Mn4Se3Te (space group Amm2), 2D sheet, 1 layer / PBE+D3(BJ) / mean nearest-neighbor separation 2.392 Å / thickness t measured between outermost atomic centres 3.373 Å / lattice parameter a 3.591 Å / b-axis lattice constant 7.155 Å
CSi7 (space group P3m1), (11-20) surface, 5.4 Å film / GGA-PBEsol / mean nearest-neighbor separation 2.166 Å / film thickness t from the outermost nuclear positions 4.481 Å / minimum nearest-neighbour distance 1.662 Å
molybdenum (Mo), thin (110)-oriented layer, about 9 Å thick, with W for the outermost Mo / GGA-PBE / mean nearest-neighbor separation 2.684 Å / thickness t measured between outermost atomic centres 6.587 Å / first-neighbor distance from a substitutional site to the film's host atoms 2.684 Å
Mo2S3Se (space group P21/m), 2D sheet, 2 layers / rev-vdW-DF2 / mean nearest-neighbor separation 2.429 Å / thickness t measured between outermost atomic centres 9.587 Å / average interlayer spacing 6.393 Å
radium (Ra), thin (110)-oriented layer, about 11 Å thick, with Ba for the outermost Ra / GGA-PBEsol / mean nearest-neighbor separation 4.259 Å / thickness t measured between outermost atomic centres 6.850 Å / first-neighbor distance from a substitutional site to the film's host atoms 4.259 Å
TiSi2-type titanium digermanide, (100) facet, 5.0 Å film / GGA-PBEsol / mean nearest-neighbor separation 2.513 Å / film thickness t from the outermost nuclear positions 3.452 Å / minimum nearest-neighbour distance 2.465 Å
eta-TiNi3, (0001) facet, 10.4 Å film / GGA-PBE / mean nearest-neighbor separation 2.483 Å / film thickness t from the outermost nuclear positions 8.268 Å / minimum nearest-neighbour distance 2.456 Å
FeCoSi4 (space group R-3m), (11-20) facet, 5.7 Å film / GGA-PBE (remark: doubtful) / mean nearest-neighbor separation 2.290 Å / film thickness t from the outermost nuclear positions 3.931 Å / minimum nearest-neighbour distance 2.260 Å
MnFeSSe (space group Pmm2), sheet, 2 layers / rVV10 (remark: doubtful: the cells may be in different spin or electronic states, so their differences needn't come from the stated change) / mean nearest-neighbor separation 2.323 Å / thickness t measured between outermost atomic centres 8.241 Å / average interlayer spacing 5.437 Å
tantalum carbide (TaC), thin (001)-oriented layer, about 11 Å thick, with Zr for the outermost Ta / GGA-PBE / mean nearest-neighbor separation 2.233 Å / thickness t measured between outermost atomic centres 9.046 Å / first-neighbor distance from a substitutional site to the film's host atoms 2.227 Å
L12 Fe3Pt, (111) facet, 8.5 Å film / GGA-PBEsol / mean nearest-neighbor separation 2.567 Å / film thickness t from the outermost nuclear positions 6.359 Å / minimum nearest-neighbour distance 2.541 Å
zinc-blende GaSb (space group F-43m), (110) surface, 8.6 Å film / GGA-PBEsol / mean nearest-neighbor separation 2.637 Å / film thickness t from the outermost nuclear positions 7.073 Å / minimum nearest-neighbour distance 2.626 Å
ThCr2Si2-type BaRh2As2, (101) facet, 3.8 Å film / r²SCAN / mean nearest-neighbor separation 2.552 Å / film thickness t from the outermost nuclear positions 2.581 Å / minimum nearest-neighbour distance 2.352 Å
Ba2Mg (space group I4/mcm), (101) facet, 11.2 Å film / GGA-PBEsol / mean nearest-neighbor separation 3.554 Å / film thickness t from the outermost nuclear positions 9.238 Å / minimum nearest-neighbour distance 3.326 Å
BiSbSe2Te (space group C2/m), 2D sheet, 2 layers / PBE+D3(BJ) / mean nearest-neighbor separation 2.882 Å / thickness t measured between outermost atomic centres 16.91 Å / average interlayer spacing 9.652 Å
Fe2CoPd (space group P4/mmm), (110) facet, 3.8 Å film / GGA-PBEsol / mean nearest-neighbor separation 2.387 Å / film thickness t from the outermost nuclear positions 1.913 Å / minimum nearest-neighbour distance 2.313 Å
VO2 (space group Pnma), (001) surface, 16.8 Å film / GGA-PBEsol / mean nearest-neighbor separation 1.799 Å / film thickness t from the outermost nuclear positions 15.37 Å / minimum nearest-neighbour distance 1.752 Å
Zr3Al, thin (111)-oriented layer, about 8 Å thick, with Mg for the outermost Al / GGA-PBE / mean nearest-neighbor separation 2.999 Å / thickness t measured between outermost atomic centres 5.520 Å / first-neighbor distance from a substitutional site to the film's host atoms 3.119 Å
fluorite-type Al2Cu (space group Fm-3m), (110) surface, 10.1 Å film / GGA-PBEsol / mean nearest-neighbor separation 2.468 Å / film thickness t from the outermost nuclear positions 8.082 Å / minimum nearest-neighbour distance 2.460 Å
TiCrSi2 (space group Imm2), (100) facet, 5.9 Å film / GGA-PBEsol (remark: doubtful) / mean nearest-neighbor separation 2.410 Å / film thickness t from the outermost nuclear positions 4.523 Å / minimum nearest-neighbour distance 2.384 Å
TiSnSe4 (space group P2/m), 2D sheet, 1 layer / rVV10 / mean nearest-neighbor separation 2.636 Å / thickness t measured between outermost atomic centres 3.205 Å / lattice parameter a 3.682 Å / b-axis lattice constant 6.689 Å
silver pertechnetate (AgTcO4) (space group I41/a), (001) facet, 11.1 Å film / DFT-LDA / mean nearest-neighbor separation 1.831 Å / film thickness t from the outermost nuclear positions 10.26 Å / minimum nearest-neighbour distance 1.703 Å
Fe2AsCl (space group P4mm), 2D sheet, 1 layer / rev-vdW-DF2 / mean nearest-neighbor separation 2.424 Å / thickness t measured between outermost atomic centres 3.463 Å / lattice parameter a 3.416 Å
Cu2WS2Se2 (space group Cmm2), sheet, 2 layers / PBE+D3(BJ) / mean nearest-neighbor separation 2.298 Å / thickness t measured between outermost atomic centres 7.992 Å / average interlayer spacing 5.250 Å
GeSi3C3Sn (space group P3m1), (11-20) facet, 5.0 Å film / DFT-LDA / mean nearest-neighbor separation 1.911 Å / film thickness t from the outermost nuclear positions 4.754 Å / minimum nearest-neighbour distance 1.690 Å
MgCo2 (space group P63/mmc), (10-10) facet, 8.2 Å film / GGA-PBEsol / mean nearest-neighbor separation 2.434 Å / film thickness t from the outermost nuclear positions 6.910 Å / minimum nearest-neighbour distance 2.276 Å
ferric oxide (Fe2O3) (space group R-3c), (0001) facet, 8.9 Å film / GGA-PBE / mean nearest-neighbor separation 1.875 Å / film thickness t from the outermost nuclear positions 7.922 Å / minimum nearest-neighbour distance 1.814 Å
fluorite-type nickel disilicide, (110) facet, 5.8 Å film / GGA-PBE / mean nearest-neighbor separation 2.342 Å / film thickness t from the outermost nuclear positions 3.984 Å / minimum nearest-neighbour distance 2.316 Å
PdNiSi2 (space group Pmn21), (010) surface, 10.7 Å film / GGA-PBEsol / mean nearest-neighbor separation 2.329 Å / film thickness t from the outermost nuclear positions 9.511 Å / minimum nearest-neighbour distance 2.247 Å
m-hafnium oxide, (001) facet, 10.4 Å film / GGA-PBEsol / mean nearest-neighbor separation 2.004 Å / film thickness t from the outermost nuclear positions 9.895 Å / minimum nearest-neighbour distance 1.945 Å
lead sesquioxide (Pb2O3) (space group Cmcm), (010) facet, 16.6 Å film / GGA-PBEsol / mean nearest-neighbor separation 2.226 Å / film thickness t from the outermost nuclear positions 15.77 Å / minimum nearest-neighbour distance 2.173 Å
VNbN2 (space group P-6m2), (11-20) facet, 5.7 Å film / GGA-PBEsol / mean nearest-neighbor separation 1.988 Å / film thickness t from the outermost nuclear positions 4.248 Å / minimum nearest-neighbour distance 1.895 Å